polar orthorhombic (Pca21) ZrO<sub>2</sub> with In on 3.12% of the cation sites and Nb on 3.12% of the cation sites, stress-free, one quasi-random Zr30InNbO64 cell, single domain, axis 1 the long one and 3 along the polarization as counted from fluorite; r2SCAN meta-GGA (remark: not checked against measurements); 33 component of the piezoelectric stress tensor e -1.54 C/m2; 31 component of the piezoelectric stress tensor e -2.25 C/m2; 32 component of the piezoelectric stress tensor e -1.97 C/m2; 15 component of the piezoelectric stress tensor e -0.34 C/m2; 24 component of the piezoelectric stress tensor e 0.74 C/m2